{"formula": "K2MgSnSe4 (potassium magnesium tin selenide)", "sg": "No. 121", "xc": "r2SCAN+rVV10", "dNN(Sn–Se) [Å]": 2.55, "dNN(Mg–Se) [Å]": 2.62, "dNN(K–Se) [Å]": 3.41}